Calculated properties

PBEsol ΔSCF on r²SCAN+rVV10 geometries run on α-cristobalite SiO2(101) with 4.9 single silanols per nm², C atom (bonded to 3 H and C; one of 6 alike) of intact adsorbed La(iPrCp)3, coverage 0.61 per nm² (remark: not checked against measurements) finished: core-level C 1s binding-energy shift (relative to C bonded to 3 H and C in gaseous La(iPrCp)3, a mean over 6 such atoms) = -0.42 eV